DFT results

Crystal & Symmetry & Case & Method & Remark & Frequency at which the cumulative κ_L reaches 50% of its total [THz] & Phonon mean free path at 50% cumulative thermal conductivity [nm] \\
\hline
wurtzite InN & - & Zr_In center, defects of charge +1 at 1×10²⁰ cm⁻³, 300 K, single-mode relaxation time approximation, no scattering by free electrons or holes & r2SCAN + T-matrix and Boltzmann transport & this method missed its lab check on dopants that give free carriers; the defect's scattering is probably a little low & 2.0 & 310 \\
4H-SiC & - & Ca_C center, 4H, h-site C, charge +3, 1 unpaired electron, Ca off-site, no free-carrier scattering, 1×10²⁰ cm⁻³, 300 K, RTA & r2SCAN + T-matrix and Boltzmann transport & this method missed its lab check on dopants that give free carriers; the defect's scattering is probably a little low; leaves out scattering by the defect's spin or reorientation; may not be converged in the phonon mesh; rough, as its electronic state depends on the k-points & 2.1 & 1200 \\
beta-Si₃N₄ & - & K_Si center, charge state -3, off-site K (interstitial–vacancy-like), free-carrier scattering neglected, defect concentration 1×10²⁰ cm⁻³, 300 K, RTA & HSE06 (partly with r2SCAN force constants) + T-matrix and Boltzmann transport & the same calculation in r2SCAN missed its lab check on dopants that give free carriers; the defect's scattering is probably a little low; this method makes the pure crystal's conductivity far too high; rough, as a distortion around the defect is nearly unstable & 2.8 & 310 \\
C & Fd-3m & Se on C's site, charge +1, 1 unpaired electron, no free-carrier scattering, 1e20 defects/cm³, 300 K, relaxation-time approximation & HSE06 (partly with r2SCAN force constants) + T-matrix and Boltzmann transport & the same calculation in r2SCAN missed its lab check on dopants that give free carriers; leaves out scattering by the defect's spin or reorientation; from a small supercell, whose images affect the defect strongly & 10 & 100 \\
wurtzite GaN & - & Au_Ga center, defects of charge -2 at 1×10²⁰ cm⁻³, 300 K, single-mode relaxation time approximation, no scattering by free electrons or holes & r2SCAN + T-matrix and Boltzmann transport & this method missed its lab check on dopants that give free carriers; the defect's scattering is probably a little low & 3.4 & 97 \\
bixbyite In₂O₃ & - & B_In center, In site of C2 symmetry, q = +2, off-centre B, no free-carrier scattering, 1×10²⁰ cm⁻³, 300 K, RTA & PBEsol (partly with r2SCAN force constants) + T-matrix and Boltzmann transport & the same calculation in r2SCAN missed its lab check on dopants that give free carriers; the defect's scattering is probably a little low & 1.2 & 190 \\
wurtzite AlN & P6₃mc, hexagonal & Ni_Al center, RTA at 300 K, q = -1, S = 2/2, n_def = 1×10²⁰ cm⁻³, without phonon–carrier scattering & PBEsol (partly with r2SCAN force constants) + T-matrix and Boltzmann transport & the same calculation in r2SCAN missed its lab check on dopants that give free carriers; the defect's scattering is probably a little low; leaves out scattering by the defect's spin or reorientation; from a small supercell, whose images affect the defect strongly; sensitive to a small gap between the defect's levels & 5.0 & 91 \\
rock-salt MgO & - & magnesium-site vanadium, RTA at 300 K, q = +1, S = 2/2, n_def = 1×10²⁰ cm⁻³, without phonon–carrier scattering & PBEsol (partly with r2SCAN force constants) + T-matrix and Boltzmann transport & the same calculation in r2SCAN missed its lab check on dopants that give free carriers; the defect's scattering is probably a little low; leaves out scattering by the defect's spin or reorientation; sensitive to a small gap between the defect's levels & 6.1 & 33 \\
rutile SnO2 & P42/mnm & interstitial Fe, charge +2, 4 unpaired electrons, no free-carrier scattering, 1e20 defects/cm³, 300 K, relaxation-time approximation & PBEsol (partly with r2SCAN force constants) + T-matrix and Boltzmann transport & the same calculation in r2SCAN missed its lab check on dopants that give free carriers; the defect's scattering is probably a little low; leaves out scattering by the defect's spin or reorientation & 2.4 & 62 \\
monoclinic Ga₂O₃ & - & Pd_Ga center, octahedral Ga site, +1 charge state, phonon-carrier scattering neglected, defect concentration 1×10²⁰ cm⁻³, 300 K, RTA & HSE06 (partly with r2SCAN force constants) + T-matrix and Boltzmann transport & the same calculation in r2SCAN missed its lab check on dopants that give free carriers; the defect's scattering is probably a little low & 2.2 & 76 \\
ZB GaAs & - & Nb_Ga center, net charge +1, 1 unpaired e⁻, 1E20 defects/cc, temperature 300 K, relaxation-time approx., free-carrier scattering omitted & r2SCAN + T-matrix and Boltzmann transport & this method missed its lab check on dopants that give free carriers; the defect's scattering is probably a little low; leaves out scattering by the defect's spin or reorientation; sensitive to a small gap between the defect's levels & 1.6 & 120 \\
zinc-blende GaSb & - & Hᵢ center, defects of charge -1 at 1×10²⁰ cm⁻³, 300 K, single-mode relaxation time approximation, no scattering by free electrons or holes & r2SCAN + T-matrix and Boltzmann transport & this method missed its lab check on dopants that give free carriers; the defect's scattering is probably a little low & 0.98 & 440 \\